Simulation summary

When the Ca-vacancy pair (Ca_Ga–V_O) in β-gallium oxide (space group C2/m) (charge +3, spin 1, on the Ga site with 4 O at a mean 1.84 Å and the O site with 3 Ga at a mean 1.91 Å, about C1 symmetry, nucleus: Ga with 4 O at 1.81 to 1.91 Å, 1.91 Å from the atom with the most spin, mean of 2 alike) is calculated with HSE06, the e²qQ/h for ⁶⁹Ga is 32.0 MHz, the EFG asymmetry parameter η is 0.27, the integrated spin magnetization in the atom's Voronoi volume is -0.007 electrons, the PAW-sphere s spin population of the atom is -0.004 electrons, the net p-electron spin within the atom's projector augmented-wave sphere is -0.010 electrons and the integrated d spin density inside the atomic PAW sphere is 0.004 electrons.